{"compound": "the reaction HCOOH* → COOH* + H* on Ir(111) precovered with 7.8 CO per nm²", "system": "1.03 nm² cell", "method": "harmonic transition-state theory on optB88-vdW//rev-vdW-DF2", "remark": "the same calculation in rev-vdW-DF2 missed its lab check on clean surfaces' barriers; the layer rearranges into a higher form than its reference, and a lower one may exist; the saddle is mainly another motion than the bond's breaking", "log10 of the forward rate constant in s⁻¹ (200 °C)": 4.5, "log10 of the forward rate constant in s⁻¹ (300 °C)": 5.8, "log10 of the forward rate constant in s⁻¹ (400 °C)": 6.8, "log10 of the backward rate constant in s⁻¹ (300 °C, per site at unit coverages)": 3.9}